DFT results

Ge (germanium), lithium on a lattice site, 1×10²⁰ cm⁻³ defects in the -3 charge state, Li displaced on relaxation into an interstitial–vacancy-like pair, without phonon–carrier scattering by PBEsol (partly with r2SCAN force constants) + T-matrix and Boltzmann transport (remark: the same calculation in r2SCAN missed its lab check on dopants that give free carriers; rough, as its electronic state depends on the k-points; the host's gap nearly or wholly closes in this functional; rough, as a distortion around the defect is nearly unstable; the force constants are rough; sensitive to a small gap between the defect's levels) -> mean phonon-defect scattering rate (0.5 THz) 0.49 ns⁻¹, mean phonon-defect scattering rate (1 THz) 13 ns⁻¹, mean phonon-defect scattering rate (1.5 THz) 100 ns⁻¹, mean phonon-defect scattering rate (2 THz) 100 ns⁻¹, mean phonon-defect scattering rate (3 THz) 120 ns⁻¹, mean phonon-defect scattering rate (4 THz) 140 ns⁻¹
alpha-quartz SiO2 [P3221], B on Si's site next to F on O's site, charge 0, C1 symmetry, atom: the defect's B, with 3 O as neighbours by r2SCAN -> on-site force constant (stiffest axis, with all other atoms held) 51.5 eV/Å², on-site force constant (middle axis, with all other atoms held) 49.6 eV/Å², on-site force constant (softest axis, with all other atoms held) 13.2 eV/Å²
cubic intermetallic RuGa [Pm-3m], shear displacement of 1/2[11-1] across the (112) slip plane by LDA on r2SCAN geometries (remark: not checked against measurements) -> unstable stacking fault energy (relaxed only along the normal) 949 mJ/m², fault energy after the whole slip (relaxed only along the normal) 949 mJ/m²
gaseous Bi(SH), name: (sulfanyl)bismuth by PBE0-D3(BJ)//ωB97X-D3(BJ) (remark: the singlet is spin-contaminated, so the true gap is probably about twice this) -> electronic energy of the singlet relative to the triplet 0.25 eV
4H-carborundum, vacancy-nitrogen pair (V_Si–N_C), 4H polytype, charge -2, spin 1/2, on the hexagonal site of C and the quasi-cubic site of Si, about C1 symmetry, nucleus: Si with 4 C at 1.83 to 1.90 Å, 1.83 Å from the atom with the most spin, the higher in isotropic coupling's size of 2 such by PBEsol on HSE06 geometries (remark: the isotropic part lacks core polarization) -> isotropic ²⁹Si hyperfine coupling a 22.1 MHz, axial ²⁹Si hyperfine coupling b (A∥ = a + 2b) 0.26 MHz
am-InGaZnO4, O atom (of a hydroxyl; neighbours Ga at 2.00 Å (which has 5 O), Zn at 2.04 Å (5 O), In at 2.31 Å (5 O); H at 0.972 Å; 0.97 Å from the defect) at interstitial H (charge -1; as a hydroxyl; nearest metals Ga at 2.3 Å, Ga at 2.4 Å, Zn at 2.4 Å, In at 2.6 Å and Zn at 2.7 Å) by r2SCAN (remark: not checked against measurements; a learned potential made the glass; it may ionize in a larger cell; metals trap two of the electrons, and in HSE06 such forms are almost never as stable as charge +1; includes a lasting rearrangement of the glass; without the cell's charged background, about 0.2 eV higher per unit of positive charge; with the core hole its sign may differ) -> initial-state O 1s binding-energy shift (relative to its element's mean in the defect-free film) 0.48 eV, initial-state O 1s binding-energy shift (relative to the same atom without the defect) 1.06 eV
adsorbed BHF2 on Mo(321) by detailed balance with unit sticking on optB88-vdW//rev-vdW-DF2 (remark: the same calculation in rev-vdW-DF2 missed its lab check on binding energies) -> log10 of the desorption rate constant in s⁻¹ (200 °C) 4.6, log10 of the desorption rate constant in s⁻¹ (300 °C) 6.6, log10 of the desorption rate constant in s⁻¹ (400 °C) 8.0
bare monoclinic-phase HfO2 (001) substrate, surface Hf atom (bonded to 5 O, and to N of the adsorbate; 0.8 Å below the adsorbate-free surface's top heavy atom) beside intact adsorbed aniline, adsorbed at a surface density of 0.95 × 10¹⁴ per cm² by PBEsol ΔSCF on r2SCAN+rVV10 geometries (remark: its lab check passed, but had no case like this; the surface is metastable, as it has a lower form; less sure for a transition metal in a compound) -> core-level Hf 4f7/2 binding-energy shift (relative to the substrate's own line) -0.04 eV